Simulation summary

RaCa2Sb2 (radium calcium antimonide) (space group P-3m1), substitutional tellurium impurity at the antimony site, 1 in 12; r2SCAN meta-GGA; substitution energy: -0.35 eV
Co2Al3 intermetallic (space group I4/mmm), substitutional copper impurity at the cobalt site, 1 in 10; HSE06 hybrid DFT; substitution energy: 0.44 eV
alpha-zinc phosphide, substitutional iridium impurity at the zinc site (site 1 of 3), 1 in 24; DFT (PBEsol); substitution energy: 0.88 eV
EuPt4In intermetallic (space group F-43m), substitutional strontium impurity at the europium site, 1 in 4; DFT (PBEsol); substitution energy: 0.72 eV
Tl2Pd3Se4 (space group Fmmm), Mg substituting for Tl, 1 in 8; PET-OMat-S (machine-learned potential) (remark: doubtful: it relaxed to a cell whose proportions differ from the given one's by over 8%); substitution energy: 0.04 eV
ZrTa3C4 (zirconium tantalum carbide) (space group Pmmm), substitutional scandium impurity at the zirconium site, 1 in 4; r2SCAN meta-GGA; substitution energy: -0.22 eV
Ag2CuTaTe4 (space group P-42m), Cd substituting for Cu, 1 in 4; r2SCAN meta-GGA; substitution energy: 1.07 eV
LaPt2B (lanthanum platinum boride) (space group P3212), substitutional barium impurity at the lanthanum site, 1 in 9; TM (remark: doubtful: it includes the strain energy of another functional's geometry); substitution energy: 1.46 eV
Cr23C6 (chromium carbide) (space group Fm-3m), substitutional calcium impurity at the chromium site (12-fold site), 1 in 23; r2SCAN meta-GGA (remark: doubtful); substitution energy: 2.52 eV
Ag2CdGeS4 (space group Pmn21), Hg substituting for Cd, 1 in 4; PET-OMat-S (machine-learned potential); substitution energy: 1.03 eV
ScInAl2N4 (scandium indium aluminum nitride) (space group Pmm2), substitutional cadmium impurity at the aluminum site (site 1 of 2), 1 in 8; MACE-MPA-0 (machine-learned potential); substitution energy: 4.36 eV
keithconnite (Pd20Te7), substitutional platinum impurity at the palladium site (site 3 of 4), 1 in 20; r2SCAN meta-GGA; substitution energy: 0.52 eV
SnNb2O6 (space group C2/c), V substituting for Nb, 1 in 8; HSE06 hybrid DFT; substitution energy: 1.79 eV
Sn2Pt3S2Se8 (space group P3m1), substitutional bromine impurity at the sulfur site (next to 3 Pt), 1 in 6; r²SCAN+D3(BJ); substitution energy: 0.57 eV
Ba2PtCu intermetallic (space group R3m), substitutional potassium impurity at the barium site (site 1 of 2), 1 in 14; MACE-MPA-0 (machine-learned potential); substitution energy: 0.82 eV
Y3NiAlS7 (space group P63), Cl substituting for S (site 3 of 3), 1 in 14; r2SCAN meta-GGA; substitution energy: -0.29 eV
Ca2PtSi (calcium platinum silicide) (space group R3m), substitutional iridium impurity at the platinum site, 1 in 7; r2SCAN meta-GGA; substitution energy: 0.68 eV
Ta2AlC MAX phase (space group P63/mmc), Mg substituting for Al, 1 in 8; MACE-MPA-0 (machine-learned potential); substitution energy: 1.33 eV
wurtzite zinc(II) selenide, substitutional rhenium impurity at the zinc site, 1 in 24; r2SCAN meta-GGA; substitution energy: 5.30 eV
rock-salt yttrium mononitride, substitutional selenium impurity at the nitrogen site, 1 in 27; optB88-vdW (remark: doubtful: it includes the strain energy of another functional's geometry); substitution energy: 1.60 eV
Fe6CoPt intermetallic (space group Pmmm), substitutional ruthenium impurity at the cobalt site, 1 in 4; r2SCAN meta-GGA; substitution energy: 0.57 eV
MgY6Ru5 (space group C2/m), Pd substituting for Ru (site 3 of 3), 1 in 10; HSE06 hybrid DFT (remark: doubtful: it includes the strain energy of another functional's geometry); substitution energy: -1.33 eV
TiFeIrGa intermetallic (space group F-43m), substitutional ruthenium impurity at the iridium site, 1 in 8; DFT-LDA (remark: doubtful: it includes the strain energy of another functional's geometry); substitution energy: 0.43 eV
Sn2STe (space group Pmc21), substitutional selenium impurity at the tellurium site, 1 in 8; r2SCAN meta-GGA; substitution energy: -0.46 eV